According to transition-state theory on HSE06-D3(BJ)//r2SCAN+rVV10, the reaction O-[C3H9Si]* + InCp → O-In* + [C3H9Si]C5H5 (InCp = (cyclopentadienyl)indium) at a full inhibitor layer of (dimethylamino)trimethylsilane (bound by SiMe3(NMe2) + H* → SiC3H9* + C2H7N; 2.5 per nm²), less one molecule per cell, on amorphous HfO2 with 6.7 OH per nm² (1.19 nm² cell, gas at 10 Pa) (remark: not checked against measurements; one patch of a glass that a learned potential made; with estimated vibrations) has a base-10 logarithm of the unimolecular rate constant from the adsorbed state in s⁻¹ at 250 °C of -13.7.
At the rev-vdW-DF2//r2SCAN+rVV10 level, the reaction O-[C3H9Si]* + Y(MeCp)3 → O-Y(MeCp)2* + [C3H9Si]MeCp (Y(MeCp)3 = tris(methylcyclopentadienyl)yttrium) at a full inhibitor layer of (dimethylamino)trimethylsilane (bound by SiMe3(NMe2) + H* → SiC3H9* + C2H7N; 2.8 per nm²), less one molecule per cell, on amorphous SiO2 film surface with an areal OH density of 4.1/nm² (1.45 nm² cell) (remark: not checked against measurements; a higher saddle may lie on the way; from a constrained structure, not a true saddle; one patch of a glass that a learned potential made; the slab has a lower form) shows an E_TS relative to the separated reactants of 2.52 eV and an activation energy from the adsorbed state of 3.38 eV.
According to transition-state theory on optB88-vdW//r2SCAN+rVV10, tricarbonyl(trimethylenemethane)ruthenium adsorbed on a full inhibitor layer of (dimethylamino)trimethylsilane (bound by SiMe3(NMe2) + H* → SiC3H9* + C2H7N; 2.3 per nm²), less one molecule per cell, on hydroxylated rutile SnO2(110), with 4.7 terminal OH and 4.7 bridging OH per nm² (1.29 nm² cell, gas at 10 Pa) (remark: not checked against measurements; sensitive to the slab's thickness; with estimated vibrations) has a base-10 logarithm of the equilibrium fractional coverage of the intact adsorbate at 250 °C, without reactions of -6.0.
At the transition-state theory on r2SCAN+rVV10 (no better than guessing on published processes) level, the initial uptake of (2,4-dimethylpentadienyl)(ethylcyclopentadienyl)ruthenium with no inhibitor on bare C54-TiSi2(001) versus amorphous SiO2 with 4.1 OH per nm² (precursor at 10 Pa) (remark: this method missed its lab check on sticking probabilities; first steps on ideal surfaces, not a film's selectivity; one patch of a glass that a learned potential made; the slab has a lower form; this approach missed its lab check on selectivity; uptake on SiO2 is rough; uptake on TiSi2(001) may be too high) shows a log10 of the uptake rate on TiSi2(001) over that on SiO2 at 250 °C of 7.1 and a log10 of the uptake rate on TiSi2(001) over that on SiO2 at 350 °C of 5.8.
At the ωB97M-V//r2SCAN+rVV10 level, the reaction O-H* + MoO2Cl2 → O-MoO2Cl* + HCl at a full inhibitor layer of butylsilane (bound by SiH3(nBu) + H* → SiC4H11* + H2; 2.7 per nm²), less one molecule per cell, on amorphous Al2O3 film surface with an areal OH density of 7.2/nm² (1.11 nm² cell) (remark: not checked against measurements; one patch of a glass that a learned potential made; the slab has a lower form) shows a reaction energy with the products still adsorbed, referenced to the separated reactants of -0.57 eV.
At the transition-state theory on optB88-vdW//r2SCAN+rVV10 level, bis(ethylcyclopentadienyl)ruthenium adsorbed on a full inhibitor layer of 1,2-ethanedithiol (bound by ethanedithiol → C2H5S2* + ½ H2; 3.4 per nm²), less one molecule per cell, on bare TiN(100) surface (1.78 nm² cell, gas at 10 Pa) (remark: not checked against measurements; the reference layer relaxed to a lower form; with estimated vibrations) shows a base-10 logarithm of the equilibrium fractional coverage of the intact adsorbate at 250 °C, without reactions of -1.8.
According to RPBE//r2SCAN+rVV10, the reaction Hf(NEtMe)4 → C12H31HfN4* + H* (by C-H scission; Hf(NEtMe)4 = tetrakis(ethylmethylamido)hafnium) on bare NiAl(110) surface (0.92 nm² cell) (remark: not checked against measurements) has a reaction energy with the products still adsorbed, referenced to the separated reactants of 1.64 eV.
According to transition-state theory on r2SCAN+rVV10, H2 adsorbed on amorphous MoO3 with 4.1 OH per nm² (a model of molybdenum's native oxide), carrying the product of Ru(dmbd)(CO)3 → Ru(dmbd)(CO)2* + CO (1.46 nm² cell, gas at 10 Pa) (remark: not checked against measurements; one patch of a glass that a learned potential made; the precursor's own reaction is doubtful) has a base-10 logarithm of the equilibrium fractional coverage of the intact adsorbate at 250 °C, without reactions of -9.6.